| crystal | symmetry | case | method | remark | result |
|---|---|---|---|---|---|
| Pt₄NiAl₂Co₃ | #38 | - | r2SCAN+rVV10 | - | total magnetic moment per atom 0.66 μ_B/atom |
| SrPdGe3 | Fmm2 | - | PET-MAD-S 1.6 (machine-learned potential) | - | mean atomic volume 20.7 A^3/atom |
| Sc2RuGeSi | C2/m | (010) surface, 4.0 Å film | HISS | - | computed VBM–CBM gap 0.00 eV |
| Y2Ag2ZrTiS8 | C2/m | - | WC | doubtful: it includes the strain energy of another functional's geometry | formation energy from the elements -1.41 eV atom⁻¹ |
| Rh₃In₃Ga | #166 | Ag(In), dopant: Ag, 16.7% | DFT-HSE06 | - | density of states N(E) averaged over approximately E_F ± 0.4 eV 0.342 states/eV per atom |
| Bi₃Sb₃Se₂Te₇ | #1 | neutral v(Bi) (next to 1 Se and 5 Te), 30-atom host supercell, chemical potentials taken from the elemental phases | PET-MAD-S 1.6+D3(BJ) (machine-learned potential) | - | ΔE_f 1.93 eV |
| NbPt₃ | #139 | - | DFT-HSE06 | - | incompressibility 283 GPa |
| CsPSSe₂(110) surface | #71 | 11.4-Å-thick slab | r2SCAN+SOC | doubtful: it includes the strain energy of another functional's geometry | surface formation energy 0.08 J m⁻² |
| Sc₂RhZn | #225 | neutral v(Rh), 32 atoms per supercell | optB88-vdW | - | density of states N(E) averaged over approximately E_F ± 0.4 eV 0.701 states/eV per atom |
| AgCu5 | Amm2 | (010) surface, 3.9 Å film | DFT-HSE06 | - | workfunction 4.30 eV |
| Cd₄SnGe₃As₈ | #5 | - | DFT-PBEsol | - | formation energy from the elements -0.06 eV atom⁻¹ |
| Ti₄RhPd(101) surface | #123 | 11.6-Å-thick slab | DFT-PBEsol | - | density of states N(E) averaged over approximately E_F ± 0.2 eV 0.863 states/eV per atom |
| Ta3NbMoS10 | Cm | - | r2SCAN+D3(BJ) | doubtful: the average over energy may be far from the value at the Fermi level itself, and can even change the other way | density of states N(E) averaged over approximately E_F ± 0.4 eV 0.516 states/eV per atom |
| Mg₃Ir₂RhIn₃(101̄0) surface | #189 | 13.2-Å-thick slab | DFT-r2SCAN | - | surface formation energy 1.35 J m⁻² |
| BaMnP₂Se₈(101̄0) surface | #147 | 10.5-Å-thick slab | r2SCAN+rVV10 | - | conduction band minimum below the vacuum level 5.58 eV |
| GaAl6Sb7 | R3m | neutral Ga-on-Sb antisite (site 2 of 7), 42-atom cell, from the pure elements | r2SCAN+rVV10 | doubtful | ΔE_f 2.18 eV |
| stannite Ag₂CdGeSe₄ | - | Pb(Ag), substitution level 1/10 | r2SCAN+rVV10 | - | computed width of the largest electronic gap close to E_F 0.503 eV; computed electronic gap between occupied and empty levels 0.000 eV |
| LaTaN₂O | #69 | - | DFT-HSE06 | doubtful | average electron effective mass 0.37 m0 |
| Ag2Zn8Ga | C2/m | - | DFT-PBEsol | - | computed VBM–CBM gap 0.00 eV |
| Co₂FeAl | #225 | Mn(Co), substitution level 1/16 | DFT (LDA) | doubtful: it includes the strain energy of another functional's geometry | ΔE_sub 1.22 eV |
| Mg₃AgIn | #221 | - | DFT-r2SCAN | - | density of states N(E) averaged over approximately E_F ± 0.4 eV 0.312 states/eV per atom |
| RuOsTe₄ | #10 | - | PET-OMAD-S (machine-learned potential) | - | incompressibility 114 GPa |
| ordered Mg₀.₅Zn₀.₅Pd | #139 | neutral v(Pd), 32 atoms per supercell | DFT-HSE06 | - | density of states N(E) averaged over approximately E_F ± 0.4 eV 0.229 states/eV per atom |
| Ti₆GaSi | #187 | Ge(Si), substitution level 1/6 | DFT-PBEsol | - | density of states N(E) averaged over approximately E_F ± 0.4 eV 0.978 states/eV per atom |